1. trigonal PdNi₆Co₃Sn₂ (P-3m1): SevenNet-l3i5 (machine-learned potential) lowest optical phonon at the zone centre (negative if imaginary) 39.81 cm⁻¹
2. Fe4IrMnSi2 (P-4m2): PET-OMat-S (machine-learned potential) lowest optical phonon at the zone centre (negative if imaginary) 115.1 cm⁻¹